Relaxed structures from a DFT study of C on Al's site near the interface of amorphous Al2O3 on amorphous InGa3Zn2O8

They can include metastable forms and reference structures, such as a clean host or a free molecule. Learned potentials proposed many of the starting structures, and made any amorphous part.

A periodic cell (Al51CGa30In10O158Zn20, charge +1), relaxed in HSE06:
270
Lattice="11 0 0 0 11 0 0 0 25.3497" pbc="T T T"
Ga 8.367 3.937 0.216
O 7.861 9.362 0.231
O 0.282 9.903 0.28
In 2.535 3.895 0.378
Zn 7.51 0.3 0.688
Zn 3.594 0.695 0.673
O 5.617 7.187 0.708
Ga 5.544 5.233 0.936
Ga 9.581 9.089 0.931
Ga 3.44 7.325 0.971
O 3.687 5.459 1.113
O 8.933 5.493 1.149
O 5.792 3.183 1.193
In 10.964 6.194 1.231
O 1.513 7.712 1.175
O 8.976 2.864 1.6
Zn 10.927 2.898 1.643
O 0.344 1.011 1.726
O 2.969 2.322 1.674
O 3.277 10.152 1.765
Zn 1.445 9.678 1.886
O 6.276 0.357 2.199
O 8.978 10.541 2.155
O 9.875 7.802 2.34
O 0.705 4.502 2.361
Ga 6.045 2.103 2.616
O 3.931 7.828 2.734
O 5.991 5.51 2.776
Zn 8.304 6.426 2.773
Ga 10.298 0.398 3.112
O 7.242 8.01 3.111
Zn 8.66 3.695 3.265
Ga 5.609 7.288 3.285
Ga 2.814 2.038 3.453
Ga 3.853 9.922 3.468
In 7.285 10.015 3.474
O 0.372 9.851 3.594
O 7.278 2.448 3.95
O 4.649 2.553 3.861
Zn 4.77 4.584 3.893
O 0.954 6.756 3.92
Ga 10.707 8.096 3.974
Ga 1.248 4.851 4.08
O 2.865 0.389 4.164
O 10.008 1.812 4.299
O 8.688 5.246 4.316
Zn 2.818 7.153 4.272
O 5.417 9.8 4.414
O 1.747 2.974 4.58
O 3.102 5.219 4.667
O 2.954 8.935 5.005
O 8.576 10.671 4.996
O 5.124 7.233 5.12
Zn 1.589 10.343 5.11
Ga 8.309 1.524 5.217
Ga 5.465 2.471 5.567
O 5.899 4.27 5.625
O 10.051 8.046 5.665
Zn 10.71 2.926 5.838
O 0.528 4.719 5.833
Ga 4.603 8.86 5.95
O 6.647 1.21 6.165
In 7.813 4.975 6.217
Zn 4.818 5.878 6.391
O 8.772 2.858 6.512
In 2.449 3.882 6.492
Zn 10.75 6.348 6.612
In 9.098 9.576 6.726
O 0.644 10.315 6.745
O 4.031 2.436 6.753
O 4.52 10.449 7.006
O 7.082 9.193 7.275
Ga 6.292 10.834 7.361
O 0.956 2.504 7.467
O 9.194 5.708 7.495
O 6.311 6.021 7.647
O 1.305 7.072 7.557
Zn 1.554 0.659 7.732
O 3.64 5.088 7.728
O 4.226 8.047 7.748
Ga 0.873 8.781 7.828
O 8.858 0.272 8.114
Ga 4.426 1.907 8.463
In 8.014 2.205 8.475
O 10.118 8.889 8.505
O 6.095 1.134 8.732
Zn 2.905 6.718 8.678
Ga 3.862 9.764 8.665
In 6.17 7.822 8.775
O 3.12 0.734 8.927
Ga 5.416 4.829 8.907
O 7.091 3.974 9.032
O 2.072 9.454 9.008
Ga 0.325 2.726 9.208
Zn 8.748 5.134 9.259
O 9.62 3.205 9.618
O 0.226 0.883 9.746
O 4.447 3.3 9.656
O 5.418 9.646 9.701
Ga 9.576 10.93 9.819
O 4.834 6.298 9.931
O 7.802 7.283 9.937
Ga 9.517 7.904 9.926
O 1.508 3.933 9.952
Zn 1.868 0.019 10.375
O 10.096 6.242 10.399
Zn 6.25 0.208 10.589
O 8.179 0.968 10.609
O 2.195 6.902 10.728
Ga 3.057 3.355 10.836
O 9.801 9.454 11.021
In 0.766 5.458 11.227
O 2.835 9.852 11.504
O 2.385 1.818 11.611
In 9.06 2.586 11.682
Zn 7.757 6.346 11.71
Ga 4.342 6.407 11.716
O 8.108 4.469 12.049
O 3.47 4.705 12.031
Ga 2.166 8.277 12.005
O 5.272 1.035 12.077
O 10.825 3.707 12.24
O 6.001 6.947 12.367
Zn 3.607 0.229 12.589
O 10.264 1.169 12.834
Ga 1.029 1.647 12.888
Ga 9.825 9.016 12.858
O 3.476 7.459 13.041
O 8.434 7.82 12.967
O 0.546 8.073 12.993
Ga 6.141 1.882 13.409
O 0.58 5.351 13.441
Ga 6.677 8.263 13.51
O 1.911 0.219 13.634
O 7.99 2.226 13.636
O 5.906 3.698 13.618
C 0.025 4.056 13.57
Al 7.7 4.114 13.705
Zn 4.057 4.209 13.755
O 6.557 10.058 13.764
O 1.056 3.157 14.012
Al 0.628 6.876 14.347
O 9.915 4.053 14.362
O 9.771 10.021 14.391
Ga 9.478 0.951 14.588
O 7.546 5.544 14.756
Al 3.721 7.495 14.873
O 5.522 1.377 15.116
O 4.216 5.704 15.064
O 5.8 7.599 15.08
O 3.352 9.317 15.09
Al 2.014 10.52 15.229
O 2.071 6.736 15.268
Al 6.495 10.858 15.302
O 10.297 7.268 15.364
O 3.259 3.42 15.458
Al 5.911 5.775 15.601
O 10.611 1.928 15.843
Al 8.707 6.535 15.789
O 8.109 0.377 15.864
Al 1.451 2.568 15.879
Al 2.575 5.12 15.928
Al 9.982 9.011 15.921
O 2.317 1.033 16.06
O 8.287 8.294 16.066
O 0.677 9.691 16.073
Al 4.795 2.709 16.162
O 0.897 4.287 16.27
Al 10.009 3.617 16.367
O 5.875 4.118 16.456
O 5.757 9.817 16.489
Al 6.623 8.243 16.712
Al 4.093 9.383 16.725
O 8.226 2.853 16.842
O 9.09 5.145 16.827
O 4.087 7.663 16.969
O 6.854 6.384 17.082
Al 7.442 4.366 17.301
Al 8.081 1.218 17.445
O 2.921 10.228 17.598
O 4.389 1.97 17.664
O 2.757 5.315 17.654
Al 1.178 9.626 17.81
Al 2.76 1.05 17.948
O 1.626 2.532 17.858
O 10.289 9.11 18.141
O 10.367 3.454 18.233
Al 2.966 6.993 18.166
O 1.498 7.956 18.228
O 6.643 0.622 18.288
Al 1.287 4.352 18.263
O 6.907 8.518 18.439
O 9.463 0.816 18.468
O 0.973 0.209 18.628
Al 0.014 1.82 18.603
O 0.218 5.728 18.597
Al 7.352 6.818 18.896
O 7.621 4.766 19.017
Al 9.574 5.037 18.974
O 9.092 6.845 19.029
Al 10.848 7.428 18.957
Al 5.246 1.551 19.2
Al 6.475 10.062 19.374
Al 9.567 10.258 19.351
O 4.813 9.357 19.622
O 3.519 0.918 19.661
O 3.575 6.82 19.785
O 1.972 4.262 20.049
O 6.064 6.424 20.047
O 6.072 2.909 20.119
O 8.062 10.057 20.197
O 0.555 1.896 20.306
Al 1.068 0.149 20.509
Al 6.231 4.692 20.511
O 5.846 0.461 20.595
Al 5.012 7.831 20.619
O 2.183 9.738 20.582
O 9.866 4.712 20.696
O 0.272 7.496 20.676
Al 3.864 10.447 20.673
Al 3.035 5.496 20.8
O 10.516 10.341 20.799
Al 1.411 3.063 21.236
O 4.463 4.596 21.371
Al 6.677 1.812 21.472
Al 0.145 5.829 21.544
Al 1.818 8.149 21.532
O 6.355 8.583 21.572
O 1.909 6.266 21.912
O 3.693 8.236 21.869
Al 7.707 9.57 21.87
O 8.345 2.352 21.975
O 7.267 4.885 22.018
O 2.776 2.448 22.242
Al 8.948 4.216 22.151
O 1.111 0.373 22.298
O 0.532 4.016 22.394
O 4.018 10.944 22.466
Al 4.228 3.38 22.641
Al 10.713 10.171 22.608
O 9.182 9.058 22.72
O 7.203 0.102 22.828
O 5.714 2.441 22.83
O 9.886 6.04 22.783
Al 2.581 0.827 23.04
O 0.897 8.813 23.038
Al 6.649 5.777 23.429
O 5.082 6.41 23.411
Al 8.532 1.359 23.458
Al 9.331 7.478 23.55
Al 4.295 7.931 23.469
Al 5.474 10.818 23.508
O 10.032 0.478 23.875
O 9.326 3.779 23.938
O 7.658 7.113 24.027
Al 0.09 3.989 24.059
O 5.474 9.154 24.123
O 4.119 3.48 24.401
O 2.969 8.037 24.632
O 2.165 0.571 24.696
Al 5.774 2.591 24.756
O 6.694 4.587 24.815
Al 1.13 8.393 24.78
O 5.184 0.86 24.9
O 7.587 1.906 24.859
O 0.972 5.16 25.019
O 10.335 7.716 24.998
Al 6.654 8.194 25.049
O 0.569 2.61 25.058
Al 0.45 0.763 25.213

A periodic cell (Al103CGa60In20O316Zn40, charge +1), relaxed in HSE06:
540
Lattice="11 11 0 -11 11 0 0 0 25.3497" pbc="T T T"
Ga -2.633 3.934 0.222
O -3.136 9.36 0.228
O 7.868 9.358 0.229
Ga -2.631 14.929 0.224
O 0.276 9.905 0.283
O 0.288 20.899 0.273
In 2.537 3.893 0.388
In 2.531 14.9 0.397
O -5.388 7.189 0.697
O 5.619 7.188 0.722
Zn -3.482 11.299 0.694
Zn 7.542 11.303 0.689
Zn -7.391 11.69 0.689
Zn 3.584 11.686 0.662
Ga -1.419 9.087 0.933
Ga -5.458 16.235 0.937
Ga 5.546 16.237 0.942
Ga -1.412 20.079 0.921
Ga 3.426 7.327 0.983
Ga 3.454 18.33 0.976
O -2.064 5.493 1.144
O 3.685 5.462 1.121
O -2.051 16.481 1.148
O 3.69 16.462 1.121
In -0.034 6.197 1.236
O 1.505 7.719 1.181
O -5.205 14.178 1.196
O 5.797 14.19 1.193
In -0.023 17.185 1.234
O 1.523 18.708 1.175
O -2.021 2.859 1.6
O -2.021 13.851 1.602
O 0.35 1.004 1.732
Zn -0.07 2.89 1.656
O 3.277 10.136 1.747
O 0.344 11.998 1.734
O -8.024 13.318 1.678
O 2.972 13.31 1.666
Zn -0.072 13.884 1.651
O -7.711 10.131 1.755
Zn -9.55 9.684 1.879
Zn 1.438 9.692 1.889
O -2.025 10.54 2.15
O 8.987 10.538 2.136
O -4.727 11.348 2.196
O 6.288 11.355 2.181
O -1.128 7.799 2.338
O 0.741 15.484 2.341
O -1.122 18.793 2.326
O 0.708 4.499 2.36
Ga -4.957 13.094 2.615
Ga 6.05 13.097 2.607
O -7.063 7.821 2.745
O 3.928 7.826 2.742
O -5.008 5.517 2.779
Zn -2.699 6.418 2.77
O -5.009 16.506 2.775
Zn -2.692 17.407 2.77
O -3.756 8.005 3.107
O 7.251 7.997 3.104
Ga -0.711 11.393 3.124
Ga 10.297 11.384 3.116
Zn -2.329 3.681 3.273
Ga -5.388 7.29 3.317
Ga 5.613 7.286 3.284
Zn -2.323 14.662 3.281
Ga 2.825 13.026 3.448
Ga -7.146 9.896 3.464
Ga 3.851 9.897 3.453
In -3.716 10.011 3.475
In 7.291 10.005 3.451
Ga -8.181 13.027 3.456
O 0.369 9.847 3.594
O 0.377 20.839 3.581
O 4.656 13.543 3.849
O 0.96 6.755 3.917
O 7.278 13.441 3.945
O -6.351 13.543 3.858
Zn -6.228 15.574 3.888
Zn 4.772 15.576 3.89
O 0.957 17.734 3.893
Ga -0.292 8.092 3.97
O -3.729 13.434 3.951
Ga -0.283 19.081 3.953
Ga 1.256 4.848 4.077
O -8.134 11.371 4.147
O 2.868 11.371 4.142
Ga 1.264 15.828 4.074
O -0.992 1.819 4.279
O -2.309 5.242 4.31
Zn 2.822 7.15 4.293
O -1.003 12.828 4.289
O -2.307 16.229 4.307
Zn 2.812 18.143 4.281
O -5.583 9.773 4.403
O 5.424 9.781 4.38
O 1.748 2.966 4.572
O 1.761 13.963 4.57
O 3.106 5.213 4.661
O 3.108 16.214 4.665
O -8.047 8.924 5.01
O 2.965 8.933 5.016
O -2.399 10.669 4.971
O 8.601 10.667 4.953
O -5.872 7.227 5.142
O 5.129 7.226 5.119
Zn -9.408 10.339 5.105
Zn 1.598 10.342 5.109
Ga -2.698 12.513 5.223
Ga 8.314 12.514 5.208
Ga -5.52 13.457 5.559
Ga 5.485 13.459 5.551
O -5.097 15.261 5.612
O 5.907 15.264 5.612
O -0.961 19.017 5.628
O -0.964 8.028 5.652
Zn -0.278 2.912 5.823
O 0.531 4.711 5.824
O 0.526 15.701 5.819
Ga 4.634 8.864 5.942
Zn -0.305 13.915 5.857
Ga -6.398 8.855 5.963
In -3.193 4.979 6.209
O -4.358 12.174 6.151
O 6.661 12.19 6.151
In -3.192 15.972 6.206
Zn 4.82 5.86 6.383
Zn 4.803 16.855 6.393
O -2.219 2.854 6.494
In 2.45 3.871 6.491
O -2.247 13.856 6.504
In 2.438 14.86 6.508
Zn -0.255 6.339 6.59
Zn -0.256 17.332 6.588
In -1.901 9.575 6.715
In 9.095 9.551 6.68
O 0.587 10.302 6.701
O -6.958 13.445 6.734
O 4.049 13.447 6.729
O 0.589 21.3 6.698
O -6.472 10.438 7
O 4.558 10.449 6.98
O -3.919 9.175 7.249
O 7.084 9.16 7.226
O 0.961 2.481 7.437
Ga -4.703 10.819 7.391
Ga 6.328 10.819 7.382
O 0.946 13.476 7.446
O -1.804 5.698 7.479
O 1.303 7.061 7.537
O -1.821 16.729 7.472
O 1.305 18.068 7.506
O -4.696 6.017 7.64
O -4.699 17.012 7.642
O 3.631 5.092 7.72
Zn 1.509 11.618 7.745
O 3.628 16.086 7.728
O -6.797 8.045 7.771
O 4.237 8.057 7.751
Ga 0.853 8.769 7.787
Zn -9.491 11.601 7.755
Ga 0.852 19.767 7.786
O -2.165 11.258 8.106
O 8.807 11.255 8.07
Ga -6.577 12.911 8.442
Ga 4.443 12.917 8.435
In 8.02 13.215 8.445
O -0.887 8.872 8.484
In -2.986 13.212 8.483
O -0.903 19.871 8.461
Zn 2.938 6.752 8.632
Ga 3.873 9.789 8.643
Ga -7.153 9.777 8.672
O -4.904 12.155 8.721
O 6.115 12.154 8.714
Zn 2.871 17.703 8.682
In -4.849 7.823 8.765
In 6.181 7.811 8.773
O -8.97 9.501 8.945
O 2.057 9.517 8.909
O -7.872 11.729 8.887
O 3.145 11.736 8.871
Ga -5.576 15.827 8.924
Ga 5.425 15.827 8.915
O -3.89 3.981 9.009
O -3.906 14.983 9.046
Ga 0.328 2.7 9.173
Zn -2.266 5.155 9.246
Ga 0.337 13.736 9.21
Zn -2.236 16.127 9.239
O -1.38 14.216 9.539
O 0.225 0.849 9.649
O -1.366 3.203 9.6
O 5.474 9.676 9.629
O -6.556 14.296 9.643
O 4.479 14.292 9.645
O -5.548 9.684 9.652
O 0.233 11.876 9.717
Ga 9.57 10.917 9.752
Ga -1.435 10.96 9.816
O 1.581 14.941 9.835
O 1.527 3.889 9.924
O -3.209 7.288 9.921
Ga -1.504 7.931 9.918
O -3.204 18.26 9.947
Ga -1.492 18.88 9.885
O -6.124 6.285 9.953
O 4.85 6.288 9.953
Zn 1.913 11.041 10.337
O -0.885 17.231 10.344
O -0.907 6.265 10.358
Zn -9.103 11.061 10.383
O 2.196 7.011 10.629
Zn 6.275 11.217 10.565
Zn -4.75 11.25 10.591
O -2.817 12.019 10.584
O 8.201 11.968 10.584
O 2.201 17.883 10.677
Ga 3.061 14.331 10.804
Ga 3.074 3.31 10.851
O -1.224 20.46 10.95
In 0.857 5.535 11
O -1.242 9.478 11.009
In 0.756 16.382 11.2
O -8.059 9.815 11.379
O 2.978 9.829 11.35
O -8.627 12.739 11.508
O 2.424 12.743 11.513
In -1.954 2.601 11.642
Zn -3.294 6.379 11.684
In -1.89 13.616 11.687
Zn -3.212 17.315 11.744
Ga 4.32 17.381 11.724
Ga 4.407 6.356 11.758
Ga 2.177 19.289 11.919
O -2.99 4.469 11.981
O 3.465 4.694 12.018
Ga 2.212 8.338 11.963
O 3.473 15.667 12.02
O -5.742 12.028 12.09
O 5.309 12.006 12.067
O -0.039 14.529 12.061
O -2.872 15.456 12.133
O -0.295 3.978 12.154
O -5.023 6.947 12.392
O 6.035 6.959 12.376
Zn 3.63 11.204 12.529
Zn -7.351 11.118 12.598
O -0.651 1.34 12.805
O -0.759 12.086 12.83
Ga 1.023 12.553 12.778
Ga -1.171 20.067 12.777
Ga -1.197 9.091 12.862
O -2.542 18.851 12.945
Ga 1.169 1.637 12.967
O 3.469 7.448 13.001
O -2.564 7.837 12.961
O 0.596 8.26 12.993
O 3.443 18.463 13.021
O 0.592 19.298 12.964
C -0.401 4.628 13.25
O 0.417 5.64 13.28
O 0.668 16.623 13.293
Ga 6.138 12.849 13.419
Ga -4.893 12.908 13.428
Ga -4.332 8.254 13.537
Ga 6.704 8.262 13.53
O 1.914 11.056 13.499
Al -3.427 4.152 13.639
O -9.065 11.068 13.591
O -3.043 13.136 13.614
O 7.993 13.264 13.617
O 5.835 14.658 13.604
O -5.141 14.704 13.702
Zn 3.836 4.018 13.798
O -4.488 10.038 13.794
O 6.586 10.062 13.788
Al 0.121 15.048 13.83
Al -3.229 15.083 13.825
Zn 3.962 15.137 13.769
O 1.72 3.012 13.954
O 1.371 13.798 14.031
O -1.242 4.403 14.143
Al 0.649 7.075 14.339
O 9.729 10.112 14.288
Al 0.703 18.046 14.259
O -1.294 10.025 14.438
Ga 9.466 12.049 14.524
Ga -1.582 11.956 14.58
O -1.491 15.006 14.575
O -3.53 5.56 14.727
Al 3.737 7.478 14.833
O -3.509 16.612 14.77
Al -7.286 7.5 14.853
O 4.184 5.692 15.027
O 4.175 16.697 15.04
O -5.244 7.593 15.097
O 5.763 7.611 15.079
O -7.656 9.299 15.129
O 3.362 9.292 15.07
Al 2.006 10.478 15.134
O -5.504 12.371 15.146
O 5.556 12.371 15.137
O 2.062 6.748 15.239
Al -8.999 10.501 15.245
O -0.704 18.316 15.245
O -0.716 7.307 15.347
Al -4.544 10.853 15.328
Al 6.529 10.853 15.329
O 2.063 17.811 15.3
O 3.297 14.429 15.535
Al -5.141 5.774 15.623
Al -5.129 16.764 15.593
O -0.408 2.096 15.658
Al 1.56 2.621 15.719
O 3.321 3.471 15.709
Al -2.296 6.526 15.712
Al -2.25 17.515 15.73
Al 1.488 13.507 15.814
Al -1.071 20.047 15.753
O -2.939 11.385 15.902
O 8.146 11.393 15.873
O -0.44 12.909 15.864
O 0.817 15.29 15.87
Al 2.509 16.133 15.88
Al 2.579 5.154 15.961
Al -1.058 9.022 15.969
O 0.696 9.644 16.026
O 2.323 11.952 16.037
O -2.715 19.277 16.046
O -2.753 8.259 16.061
O -8.741 12.025 16.073
O 0.595 20.714 16.078
O 0.886 4.284 16.242
Al -6.162 13.709 16.229
Al 4.817 13.709 16.174
Al -1.135 14.58 16.367
Al -0.942 3.622 16.498
O -5.269 9.803 16.522
O 5.769 9.813 16.499
O -5.124 15.135 16.5
O 5.89 15.111 16.46
Al -4.412 8.223 16.731
Al 6.614 8.22 16.722
Al 4.098 9.376 16.697
O -1.91 5.148 16.769
Al -6.932 9.357 16.771
O -2.749 2.861 16.896
O -1.946 16.198 16.908
O -6.901 7.636 17.024
O 4.083 7.666 16.99
O -2.827 13.877 16.96
O -4.179 6.361 17.104
O -4.226 17.394 17.136
Al -3.545 4.386 17.296
Al -3.6 15.43 17.355
Al -2.956 12.216 17.478
Al 8.101 12.221 17.464
O -8.132 10.221 17.595
O 2.954 10.199 17.63
O 2.631 16.295 17.617
O 2.725 5.366 17.687
O -6.603 12.922 17.698
O 4.396 12.947 17.661
Al 1.2 9.628 17.757
O 1.626 13.57 17.762
Al 1.115 20.628 17.83
O 1.62 2.545 17.919
Al 2.767 12.029 17.911
Al -8.267 12.054 17.951
O -0.74 9.123 18.076
Al 2.968 7.031 18.197
O 1.479 7.97 18.238
O -0.585 14.487 18.193
Al 2.919 17.968 18.154
O 1.48 18.957 18.231
O -0.634 3.457 18.297
Al 1.311 4.353 18.289
O -4.368 11.599 18.334
O 6.656 11.629 18.3
O -0.688 20.125 18.285
O 6.929 8.545 18.444
Al 1.26 15.337 18.363
O -4.096 8.505 18.457
O -1.54 11.825 18.464
O 9.483 11.835 18.493
Al 0.016 12.815 18.524
O 0.205 5.719 18.601
O 0.986 11.217 18.569
O 0.208 16.741 18.62
Al 0.047 1.831 18.671
O -10.029 11.218 18.674
Al -3.647 6.808 18.899
Al -3.663 17.846 18.921
O -3.352 4.775 19.022
Al -1.427 5.046 19.033
Al -0.15 7.424 18.959
Al -1.447 16.072 18.968
Al -0.169 18.454 18.992
O -1.905 6.853 19.057
O -3.401 15.786 19.073
O -1.924 17.863 19.084
Al -5.773 12.527 19.234
Al 5.241 12.558 19.201
Al -1.439 10.261 19.326
Al -4.533 10.041 19.399
Al 6.484 10.075 19.369
Al 9.568 10.287 19.409
O -6.21 9.353 19.616
O 4.837 9.363 19.657
O -7.505 11.904 19.691
O 3.5 11.932 19.657
O 3.563 6.851 19.82
O 3.558 17.782 19.768
O -4.943 6.413 20.048
O 1.976 4.286 20.083
O 6.054 6.445 20.081
O -4.943 13.903 20.138
O 6.072 13.919 20.118
O 1.975 15.241 20.074
O -2.928 10.066 20.197
O 8.05 10.082 20.232
O 0.574 12.903 20.234
O 0.558 1.902 20.372
Al 1.086 11.156 20.462
Al -4.762 15.7 20.519
Al 6.224 15.693 20.525
Al -6 7.82 20.597
O -8.831 9.723 20.613
O 2.198 9.747 20.581
Al -9.926 11.149 20.551
O -5.166 11.447 20.63
O 5.828 11.479 20.601
O -1.12 4.708 20.736
O 0.288 7.488 20.679
Al 5.018 7.848 20.658
Al -7.152 10.433 20.687
Al 3.874 10.468 20.672
O -1.133 15.701 20.688
O 0.27 18.486 20.709
Al 3.042 5.517 20.831
O -0.458 10.329 20.756
Al 3.033 16.489 20.822
O -0.498 21.382 20.861
Al 1.397 14.028 21.247
Al 1.436 3.075 21.266
O 4.466 4.606 21.391
O 4.462 15.592 21.383
Al 1.832 8.161 21.536
O -4.647 8.597 21.533
Al -4.326 12.812 21.48
Al 6.67 12.821 21.477
Al 0.136 16.817 21.548
Al 1.808 19.138 21.55
Al 0.164 5.831 21.576
O 6.359 8.576 21.63
O 1.92 6.287 21.949
O -7.308 8.206 21.861
O 3.696 8.249 21.897
Al -3.291 9.573 21.865
Al 7.709 9.571 21.898
O 1.901 17.243 21.931
O -3.73 4.888 22.024
O -2.654 13.347 21.975
O 8.339 13.354 21.982
O -3.731 15.881 22.031
Al -2.058 4.21 22.168
Al -2.048 15.212 22.152
O -9.874 11.362 22.343
O 1.103 11.411 22.255
O -8.206 13.444 22.264
O 2.776 13.45 22.251
O 0.567 4.036 22.422
O 0.507 14.982 22.394
O -6.986 10.923 22.484
O 4.017 10.949 22.47
Al -0.279 10.185 22.577
Al -0.284 21.174 22.645
O -1.808 9.063 22.702
Al -6.76 14.386 22.655
Al 4.223 14.384 22.656
O -1.816 20.054 22.746
O -1.103 6.048 22.803
O -3.789 11.095 22.839
O 7.198 11.105 22.844
O -5.28 13.439 22.845
O 5.714 13.455 22.836
O -1.124 17.022 22.788
O 0.906 8.842 23.036
Al 2.573 11.822 23.031
Al -8.402 11.826 23.066
O 0.898 19.802 23.053
Al -4.347 5.779 23.436
O -5.914 6.404 23.406
O 5.084 6.41 23.436
Al -4.349 16.775 23.439
Al -1.666 7.491 23.548
Al -6.702 7.924 23.465
Al 4.295 7.931 23.492
Al -5.519 10.816 23.508
Al 5.469 10.814 23.518
Al -2.464 12.36 23.461
Al 8.528 12.36 23.464
Al -1.668 18.466 23.557
O -1.668 3.776 23.943
O -0.96 11.478 23.861
O 10.026 11.484 23.897
O -1.678 14.762 23.944
O -3.341 7.123 24.018
O -3.339 18.107 24.042
Al 0.096 3.995 24.075
O -5.517 9.147 24.11
Al 0.086 14.973 24.065
O 5.466 9.159 24.152
O -6.873 14.485 24.415
O 4.116 14.487 24.413
O -8.023 8.032 24.631
O 2.962 8.035 24.642
O -8.824 11.58 24.722
O 2.151 11.553 24.682
O -4.3 4.594 24.819
Al 1.127 8.404 24.78
Al -5.221 13.587 24.765
Al 5.77 13.594 24.762
O -4.302 15.585 24.825
Al 1.138 19.383 24.786
O -5.812 11.855 24.902
O 5.173 11.869 24.897
O -3.41 12.9 24.864
O 7.584 12.913 24.863
O 0.977 5.165 25.032
O -0.663 7.723 24.996
Al -4.344 8.196 25.047
O 0.972 16.152 25.009
O -0.656 18.703 24.999
O 0.572 2.613 25.069
Al 6.655 8.191 25.058
O 0.565 13.599 25.066
Al 0.457 0.765 25.222
Al 0.444 11.756 25.215
